[r2SCAN+rVV10] C₄H₁₂O₆P₂ (No. 2): number of 2p electrons per oxygen atom in filled states = 5.0, occupied O 2p band centre relative to the VBM = -2.79 eV